First-principles data

Within HSE06, interstitial H near the SiO2/4H-SiC interfaces on both polar faces (4.6 Å into the 4H-SiC from interface 1, the Si face, (0001), of 4H-SiC against SiO2, bonded to 1 C + 1 Si at charge +1, bonded to 3 Si at charge -1) (remark: one site in one model; a metastable level; its depth differs with its charge; this method missed its lab check) is found to have a thermodynamic transition level ε(0/-1) relative to the 4H-SiC valence band maximum of 1.21 eV, a 0/-1 transition level below the CBM of 4H-SiC of 1.92 eV, a 0/-1 trap level above the valence band edge of amorphous SiO2 of 3.32 eV and a separation between the amorphous SiO2 conduction-band edge and the 0/-1 trap level, EC − Et of 4.15 eV.

a threefold-coordinated C atom with one dangling bond and three Si neighbours, near the interface between Al2O3 and 4H-SiC(0001) (1.0 Å into the 4H-SiC from interface 2, the C face, (000-1), of 4H-SiC against Al2O3) was studied in TASK (remark: one site in one model; the same calculation in HSE06 failed its lab check), where its thermodynamic transition level ε(0/-1) relative to the 4H-SiC valence band maximum equals 0.92 eV.